First-principles data

At the r2SCAN shifted to the HSE06 gap level, Ba2BiV3O11 in P21/c, #14 shows a refractive index n (λ → ∞) of 2.04, an ε∞ of 4.17, a n(589 nm) of 2.10, a birefringence in the long-wavelength limit of 0.069, a birefringence Δn at 589 nm of 0.080 and a Vd of 24.
According to r2SCAN, FeCoPt6 in P4/mmm, #123 has a G-modulus of 93.1 GPa, a tensile modulus of 248 GPa, a Poisson ratio (ν) of 0.33, a calculated density of 18.3 g/cm^3, an incompressibility K of 247 GPa and an AU of 0.33.